* B19 PtMo: PBEsol + Boltzmann transport (remark: the same calculation in r2SCAN missed its lab check) a-axis phonon-limited resistivity at 673 K 39.1 μΩ·cm, b-axis phonon-limited resistivity at 673 K 34.6 μΩ·cm, phonon-limited electrical resistivity along c at 673 K 72.0 μΩ·cm, ρph,avg at 673 K (average over directions) 43.9 μΩ·cm
* Ni2LuGe2 in I4/mmm: r2SCAN+SOC + Boltzmann transport (remark: the same calculation in r2SCAN missed its lab check) a-axis phonon-limited resistivity at 673 K 68.3 μΩ·cm, phonon-limited electrical resistivity along c at 673 K 35.3 μΩ·cm, ρph,avg at 673 K (average over directions) 52.1 μΩ·cm
* NiAs-type nickel bismuthide: r2SCAN+SOC + Boltzmann transport (remark: the same calculation in r2SCAN missed its lab check) a-axis phonon-limited resistivity at 673 K 28.7 μΩ·cm, phonon-limited electrical resistivity along c at 673 K 38.1 μΩ·cm, ρph,avg at 673 K (average over directions) 31.2 μΩ·cm
* Ni4LuB in P6/mmm: r2SCAN + Boltzmann transport (remark: this method missed its lab check) a-axis phonon-limited resistivity at 673 K 64.1 μΩ·cm, phonon-limited electrical resistivity along c at 673 K 25.3 μΩ·cm, ρph,avg at 673 K (average over directions) 42.4 μΩ·cm
* CrB-type calcium monosilicide: PBEsol + Boltzmann transport (remark: the same calculation in r2SCAN missed its lab check) a-axis phonon-limited resistivity at 673 K 86.9 μΩ·cm, b-axis phonon-limited resistivity at 673 K 136 μΩ·cm, phonon-limited electrical resistivity along c at 673 K 49.4 μΩ·cm, ρph,avg at 673 K (average over directions) 76.7 μΩ·cm
* Rh3Nb in P63/mmc: r2SCAN+SOC + Boltzmann transport (remark: the same calculation in r2SCAN missed its lab check) a-axis phonon-limited resistivity at 673 K 28.2 μΩ·cm, phonon-limited electrical resistivity along c at 673 K 26.5 μΩ·cm, ρph,avg at 673 K (average over directions) 27.6 μΩ·cm
* Cu2Sb in P4/nmm: r2SCAN+SOC + Boltzmann transport (remark: the same calculation in r2SCAN missed its lab check) a-axis phonon-limited resistivity at 673 K 21.3 μΩ·cm, phonon-limited electrical resistivity along c at 673 K 28.1 μΩ·cm, ρph,avg at 673 K (average over directions) 23.2 μΩ·cm
* tetragonal Ni3Ta: RPBE + Boltzmann transport (remark: the same calculation in r2SCAN missed its lab check) a-axis phonon-limited resistivity at 673 K 22.6 μΩ·cm, phonon-limited electrical resistivity along c at 673 K 32.2 μΩ·cm, ρph,avg at 673 K (average over directions) 25.1 μΩ·cm